[r²SCAN+rVV10] cotunnite (lead(II) chloride): theoretical density = 5.97 g/cm^3, signed distance to the hull of all other phases (positive above) = -754 meV/atom, cohesive energy E_c = 3.37 eV per atom [lab value: density 5.85 g/cm³ (specific gravity), cohesive energy 2.74 eV per atom (heats of formation)]
[r²SCAN+rVV10] CuGaGeTe₄ in I-4: theoretical density = 5.87 g/cm^3, cohesive energy E_c = 3.24 eV per atom
[r2SCAN meta-GGA] Sr₂AlSbO₆ in Fm-3m: theoretical density = 5.94 g/cm^3, signed distance to the hull of all other phases (positive above) = -28 meV/atom, cohesive energy E_c = 5.46 eV per atom
[r2SCAN meta-GGA] WTc₂Sn in Fm-3m: theoretical density = 13.09 g/cm^3, cohesive energy E_c = 5.91 eV per atom, density of states at the Fermi level = 0.243 per eV per atom
[r2SCAN meta-GGA] Er₂PdGe₆ in Amm2: theoretical density = 8.29 g/cm^3, density of states at the Fermi level = 0.22 per eV per atom
[optB86b-vdW] CdZnSe₂ in R3m: theoretical density = 5.39 g/cm^3, signed distance to the hull of all other phases (positive above) = 23 meV/atom
[r2SCAN meta-GGA] Lu₃Ru₃GeAs₂ in P-62m: theoretical density = 11.21 g/cm^3, signed distance to the hull of all other phases (positive above) = -4 meV/atom, cohesive energy E_c = 5.63 eV per atom, density of states at the Fermi level = 0.24 per eV per atom
[r2SCAN meta-GGA] LiPd₃Sn₂ in P6/mmm: theoretical density = 7.90 g/cm^3, signed distance to the hull of all other phases (positive above) = 100 meV/atom, cohesive energy E_c = 3.90 eV per atom, density of states at the Fermi level = 0.45 per eV per atom
[r²SCAN+rVV10] alpha-germanium monotelluride: theoretical density = 6.12 g/cm^3, signed distance to the hull of all other phases (positive above) = 24 meV/atom, cohesive energy E_c = 3.33 eV per atom [lab value: density 6.2 g/cm³, cohesive energy 589 kJ/mol, or 3.05 eV per atom (heats of formation)]
[r²SCAN+rVV10] Pb2OBr2 in Ibam: theoretical density = 7.12 g/cm^3, signed distance to the hull of all other phases (positive above) = 28 meV/atom, cohesive energy E_c = 3.58 eV per atom
[r2SCAN meta-GGA] barium disilicide in R-3m: theoretical density = 3.90 g/cm^3, signed distance to the hull of all other phases (positive above) = 167 meV/atom, cohesive energy E_c = 4.08 eV per atom, density of states at the Fermi level = 0.29 per eV per atom [lab value: BaSi2 (orthorhombic BaSi2 type, Pnma): density 3.68 g/cm³]
[r2SCAN meta-GGA] HfSnB in P-6m2: theoretical density = 10.30 g/cm^3, cohesive energy E_c = 5.87 eV per atom, density of states at the Fermi level = 0.152 per eV per atom
[r²SCAN+rVV10] VO(AsO4) in C2/c: theoretical density = 3.70 g/cm^3, signed distance to the hull of all other phases (positive above) = 36 meV/atom, cohesive energy E_c = 5.05 eV per atom
[GGA-PBEsol] La₂Ni₂Br in Ama2: theoretical density = 6.68 g/cm^3, density of states at the Fermi level = 0.69 per eV per atom
[r2SCAN meta-GGA] δ-potassium hexafluoroaluminate: theoretical density = 2.75 g/cm^3, signed distance to the hull of all other phases (positive above) = 18 meV/atom, cohesive energy E_c = 4.56 eV per atom
[r²SCAN+rVV10] barium hydride iodide in P4/nmm: theoretical density = 5.16 g/cm^3, signed distance to the hull of all other phases (positive above) = -51 meV/atom, cohesive energy E_c = 3.47 eV per atom [lab value: density 4.8 g/cm³ (PbClF type, 298 K)]
[r2SCAN meta-GGA] calcium monocarbide in C2/m: theoretical density = 1.92 g/cm^3, signed distance to the hull of all other phases (positive above) = 116 meV/atom, cohesive energy E_c = 4.97 eV per atom, density of states at the Fermi level = 0.49 per eV per atom
[r2SCAN meta-GGA] Li₆ScAl₂ in P-3m1: theoretical density = 1.51 g/cm^3, signed distance to the hull of all other phases (positive above) = 62 meV/atom, cohesive energy E_c = 2.41 eV per atom, density of states at the Fermi level = 0.26 per eV per atom
[r2SCAN meta-GGA] Bi-2201 (Sr₂Bi₂CuO₆) in I4/mmm: theoretical density = 7.41 g/cm^3, signed distance to the hull of all other phases (positive above) = 109 meV/atom, cohesive energy E_c = 4.42 eV per atom, density of states at the Fermi level = 0.15 per eV per atom [lab value: Sr2Bi2CuO6 (Cmmm): density 7.13 g/cm³ (oxygen content 6±δ)]
[r2SCAN meta-GGA] rubidium perrhenate in P2₁/c: theoretical density = 4.70 g/cm^3, cohesive energy E_c = 5.31 eV per atom [lab value: RbReO4 (H0_4, I41/a): density 4.99 g/cm³]
[r2SCAN meta-GGA] mercury(II) tungstate in C2/c: theoretical density = 9.08 g/cm^3, signed distance to the hull of all other phases (positive above) = -29 meV/atom, cohesive energy E_c = 5.00 eV per atom [lab value: density 9.212 g/cm³ (monoclinic)]
[r2SCAN meta-GGA] BaTa₂V₂O₁₁ in Cm: theoretical density = 5.14 g/cm^3, signed distance to the hull of all other phases (positive above) = -21 meV/atom, cohesive energy E_c = 6.65 eV per atom
[r²SCAN+rVV10] rubidium germanium chloride in P2₁/m: theoretical density = 2.97 g/cm^3, signed distance to the hull of all other phases (positive above) = -28 meV/atom, cohesive energy E_c = 3.33 eV per atom
[r2SCAN meta-GGA] BaCaCuGa in Amm2: theoretical density = 4.24 g/cm^3, signed distance to the hull of all other phases (positive above) = 88 meV/atom, cohesive energy E_c = 2.94 eV per atom, density of states at the Fermi level = 0.80 per eV per atom
[r²SCAN+rVV10] Ag₃I₅ in C2: theoretical density = 5.63 g/cm^3, signed distance to the hull of all other phases (positive above) = 24 meV/atom, cohesive energy E_c = 2.27 eV per atom
[r2SCAN meta-GGA] Mg2HgIn in I4/mmm: theoretical density = 6.99 g/cm^3, signed distance to the hull of all other phases (positive above) = 24 meV/atom, cohesive energy E_c = 1.73 eV per atom, density of states at the Fermi level = 0.33 per eV per atom
[r2SCAN meta-GGA] LiYPtGe in F-43m: theoretical density = 8.91 g/cm^3, signed distance to the hull of all other phases (positive above) = 197 meV/atom, cohesive energy E_c = 4.59 eV per atom, density of states at the Fermi level = 0.03 per eV per atom
[r²SCAN+rVV10] Ra₂Ba₂Hg in Immm: theoretical density = 5.66 g/cm^3, cohesive energy E_c = 1.91 eV per atom
[r²SCAN+rVV10] La₃Ge₃Cl₂ in C2/m: theoretical density = 5.66 g/cm^3, signed distance to the hull of all other phases (positive above) = -47 meV/atom, cohesive energy E_c = 5.06 eV per atom, density of states at the Fermi level = 0.27 per eV per atom
[r2SCAN meta-GGA] LaFe4Sb12 in Im-3: theoretical density = 7.84 g/cm^3, signed distance to the hull of all other phases (positive above) = 46 meV/atom, cohesive energy E_c = 3.26 eV per atom, density of states at the Fermi level = 0.23 per eV per atom
[r2SCAN meta-GGA] NaInS2 in R-3m: theoretical density = 3.99 g/cm^3, signed distance to the hull of all other phases (positive above) = -72 meV/atom, cohesive energy E_c = 3.45 eV per atom
[GGA-PBE] BaYSi₄ in P6/mmm: theoretical density = 4.25 g/cm^3, signed distance to the hull of all other phases (positive above) = 60 meV/atom, cohesive energy E_c = 4.49 eV per atom, density of states at the Fermi level = 0.51 per eV per atom